DFT-PBEsol gives Al5P2As3 [I-4m2] a bulk modulus of 78 GPa.
DFT-PBEsol predicts that Na2BeGeAs2 [P3m1] has a G_Hill of 21.78 GPa, a Young's modulus (Voigt–Reuss–Hill average) of 55.51 GPa, a single-crystal elastic constant C11 of 120.6 GPa, a single-crystal elastic constant C12 of 29.96 GPa and a single-crystal elastic constant C13 of 12.24 GPa.